[r2SCAN+rVV10] TiBr4 adsorbed on amorphous SiO2 with 4.1 OH per nm², coverage 0.69 per nm², intact (remark: one small patch, and a learned potential made the glass; the surface is metastable, as it has a lower form): net charge of the adsorbed species by Bader partitioning = 0.06 e, vacuum-level change caused by the adsorbate = -0.05 eV
[r2SCAN+rVV10] Br* on clean Si(100) (asymmetric-dimer p(2×2) phase), adsorbate loading of 0.85 per nm²: net charge of the adsorbed species by Bader partitioning = -0.70 e, vacuum-level change caused by the adsorbate = 0.09 eV, absolute Hirshfeld spin moment of the adsorbate = 0.00 μB
[rev-vdW-DF2] Al(CH3CH(CH3)O) adsorbed on Al-terminated Al3Ti(110): net charge of the adsorbed species by Bader analysis = -0.13 e, adsorption-induced work function change at a coverage of one adsorbate per 1.4 nm² = -0.24 eV, highest harmonic wavenumber of the adsorbate = 3019 cm^-1
[r2SCAN+rVV10] pyrrole adsorbed on bare NiSi(010), in the setting Pnma, whose b is the shortest axis, molecular adsorbate, areal density 0.89 nm⁻² (remark: the thin slab distorts; the surface is metastable, as it has a lower form): net charge of the adsorbed species by Bader partitioning = -1.47 e, change in surface work function due to the adsorbate = -1.11 eV
[rev-vdW-DF2] IrH(PF3)4 adsorbed on Si-terminated IrSi(011) (axes b < a < c) precovered with 5.1 Cl per nm², lateral cell area: 1.57 nm²: net charge of the adsorbed species by Bader analysis = -0.03 e, ΔΦ (after minus before adsorption) = 0.06 eV, highest harmonic wavenumber of the adsorbate = 2067 cm^-1
[r2SCAN+rVV10] HfCl4 adsorbed on fluorinated anatase TiO2(101), with 5.2 terminal F and 5.2 bridging F per nm², coverage 0.86 per nm², intact: net charge of the adsorbed species by Bader partitioning = 0.03 e, vacuum-level change caused by the adsorbate = 0.62 eV
[rev-vdW-DF2] HCl on the (110) surface of molybdenum precovered with 5.3 chlorine atoms per nm², lateral cell area: 1.12 nm² (remark: an adsorbed state may be short-lived): net charge of the adsorbed species by Bader analysis = -0.05 e, ΔΦ (after minus before adsorption) = -0.08 eV, highest harmonic wavenumber of the adsorbate = 1888 cm^-1
[rev-vdW-DF2] AlHCp adsorbed on Al/Sc-terminated Al3Sc(111): net charge of the adsorbed species by Bader analysis = -0.18 e, adsorption-induced work function change at a coverage of one adsorbate per 1.16 nm² = -0.52 eV, highest harmonic wavenumber of the adsorbate = 3156 cm^-1
[rev-vdW-DF2] PF2O adsorbate on Ru(0001): net charge of the adsorbed species by Bader analysis = -0.50 e, adsorption-induced work function change at a coverage of one adsorbate per 1.02 nm² = 0.25 eV, highest harmonic wavenumber of the adsorbate = 881 cm^-1
[rev-vdW-DF2] CH3C(O)CHC(O)CO adsorbed on Cu(111): net charge of the adsorbed species by Bader analysis = -0.82 e, adsorption-induced work function change at a coverage of one adsorbate per 0.9 nm² = -0.27 eV, highest harmonic wavenumber of the adsorbate = 3057 cm^-1
[r2SCAN+rVV10] 3-hexyne adsorbed on Co(0001), with a full layer of H in fcc hollows, molecular adsorbate, areal density 1.19 nm⁻² (remark: at best metastable, as a reacted form is lower in r2SCAN+rVV10): net charge of the adsorbed species by Bader partitioning = -0.37 e, change in surface work function due to the adsorbate = -0.75 eV, absolute Hirshfeld spin moment of the adsorbate = 0.10 μB
[rev-vdW-DF2] CHC(CH)CH on Si-terminated hexagonal MoSi2(10-11): net charge of the adsorbed species by Bader analysis = -2.61 e, adsorption-induced work function change at a coverage of one adsorbate per 1.07 nm² = -0.35 eV, highest harmonic wavenumber of the adsorbate = 3036 cm^-1
[rev-vdW-DF2] SiClOH adsorbed on Si-terminated Mo5Si3(110): net charge of the adsorbed species by Bader analysis = -0.18 e, adsorption-induced work function change at a coverage of one adsorbate per 1.01 nm² = -0.05 eV, highest harmonic wavenumber of the adsorbate = 3707 cm^-1
[rev-vdW-DF2] AlCl3 on the Al/Ni-terminated (110) surface of NiAl at an initial Cl coverage of 7.5 atoms nm⁻², lateral cell area: 0.94 nm² (remark: the layer rearranges into a higher form than its reference, and a lower one may exist; an adsorbed state may be short-lived): net charge of the adsorbed species by Bader analysis = -0.25 e, ΔΦ (after minus before adsorption) = 1.13 eV, highest harmonic wavenumber of the adsorbate = 473 cm^-1
[r2SCAN+rVV10] HfCl4 on unpassivated, bare Ir(111), molecular adsorbate, areal density 0.98 nm⁻²: net charge of the adsorbed species by Bader partitioning = 0.00 e, change in surface work function due to the adsorbate = -0.03 eV
[rev-vdW-DF2] H* on Si-precovered, Co/Si-terminated CoSi(100) (14.1 Si*/nm²), lateral cell area: 1.56 nm²: net charge of the adsorbed species by Bader analysis = -0.62 e, ΔΦ (after minus before adsorption) = -0.01 eV, highest harmonic wavenumber of the adsorbate = 2034 cm^-1
[r2SCAN+rVV10] SiH(NMe2)3 adsorbed on chlorinated monoclinic HfO2(-111), with 2.3 terminal Cl and 6.9 bridging Cl per nm², coverage 0.76 per nm², intact: net charge of the adsorbed species by Bader partitioning = 0.03 e, vacuum-level change caused by the adsorbate = -0.34 eV
[r2SCAN+rVV10] SiMe3Cl adsorbed on Si0.5Ge0.5(100), with OH on each dimer's Si and H on its Ge, on alternate sides of the row, coverage 0.82 per nm², intact (remark: one random arrangement of the alloy): net charge of the adsorbed species by Bader partitioning = 0.03 e, vacuum-level change caused by the adsorbate = -0.50 eV
[rev-vdW-DF2] CH3CH(CH2)OH adsorbate on W(110): net charge of the adsorbed species by Bader analysis = -0.46 e, adsorption-induced work function change at a coverage of one adsorbate per 1.14 nm² = -0.99 eV, highest harmonic wavenumber of the adsorbate = 3581 cm^-1
[rev-vdW-DF2] Mo2N(001) slab (β phase, Mo/N termination) with CH3C(C)CH2 adsorbed: net charge of the adsorbed species by Bader analysis = -1.07 e, adsorption-induced work function change at a coverage of one adsorbate per 1.08 nm² = -0.36 eV, highest harmonic wavenumber of the adsorbate = 3106 cm^-1
[r2SCAN+rVV10] MeOH adsorbed on amorphous Al2O3 with 7.2 OH per nm², molecular adsorbate, areal density 0.90 nm⁻² (remark: one small patch, and a learned potential made the glass; the surface is metastable, as it has a lower form): net charge of the adsorbed species by Bader partitioning = 0.00 e, vacuum-level change caused by the adsorbate = -0.65 eV
[r2SCAN+rVV10] NO adsorbed on bare monoclinic ZrO2(-111), coverage 0.75 per nm², intact: net charge of the adsorbed species by Bader partitioning = -0.02 e, vacuum-level change caused by the adsorbate = -0.15 eV, absolute Hirshfeld spin moment of the adsorbate = 0.92 μB
[rev-vdW-DF2] CH2CH on CsCl-type RuSi(110) terminated by both Ru and Si: net charge of the adsorbed species by Bader analysis = -0.93 e, adsorption-induced work function change at a coverage of one adsorbate per 0.97 nm² = -0.39 eV, highest harmonic wavenumber of the adsorbate = 3092 cm^-1
[rev-vdW-DF2] RuCp2 adsorbed on Al-terminated RuAl(100) precovered with 14.9 Al per nm², lateral cell area: 1.61 nm² (remark: the layer is metastable): net charge of the adsorbed species by Bader analysis = -0.84 e, ΔΦ (after minus before adsorption) = -0.58 eV, highest harmonic wavenumber of the adsorbate = 3159 cm^-1